wurtzite GaN in P63mc, B on Ga's site next to Zn on Ga's site, charge 0, spin 1/2, about C1 symmetry, nucleus: N with 3 Ga at 1.93 to 1.94 Å, with the most spin
functional: PBEsol on HSE06 geometries
isotropic ¹⁴N hyperfine coupling a: 18.9 MHz
axial ¹⁴N hyperfine coupling b (A∥ = a + 2b): 27.3 MHz
quadrupole coupling eQVzz/h of ¹⁴N: 2.64 MHz
net spin on the atom (in its Voronoi cell): 0.601 electrons

aluminum nitride, defect pair of a Hf substitutional on Al and a Mg substitutional on Al, charge +1, spin 1/2, about Cs symmetry, nucleus: N with 4 Al at 1.89 to 1.90 Å, 2.89 Å from the atom with the most spin
functional: r²SCAN on HSE06 geometries
remark: in a test radical the isotropic part was over 25% off the all-electron value
isotropic ¹⁴N hyperfine coupling a: 3.93 MHz
axial ¹⁴N hyperfine coupling b (A∥ = a + 2b): 3.78 MHz